Calculated properties

At the r²SCAN+D3(BJ) level, 3R-tantalum disulphide (uniaxially strained by -1% along [0001]) shows a N(E) within ~0.2 eV of E_F of 0.747 states/eV per atom, an average electron speed at the Fermi level of 2.697 10⁵ m/s, a total energy per atom referenced to zero strain of 0.315 meV atom⁻¹ and a uniaxial stress (tension positive) of -0.551 GPa.